First-principles data

We ran a learned potential, Reuss's bound at 300 K, on a structure that the potential relaxed and DFT didn't on Sc$_{2}$GeS$_{5}$ in No. 2 and found that its MLIP-predicted bulk modulus (Reuss average) at 300 K is 61.6 GPa.
When Sc$_{3}$Co$_{4}$Cu in No. 229 is calculated with a learned potential, Reuss's bound at 300 K, on a structure that the potential relaxed and DFT didn't, the MLIP-predicted bulk modulus (Reuss average) at 300 K is 116.1 GPa.
When Mg$_{2}$Be$_{8}$Se$_{7}$S$_{3}$ in No. 115 is calculated with a learned potential, Reuss's bound at 300 K, on a structure that the potential relaxed and DFT didn't, the MLIP-predicted bulk modulus (Reuss average) at 300 K is 78.6 GPa.
When Sc8O in P-3m1 is calculated with a learned potential, Reuss's bound at 300 K, on a structure that the potential relaxed and DFT didn't, the MLIP-predicted bulk modulus (Reuss average) at 300 K is 65.6 GPa.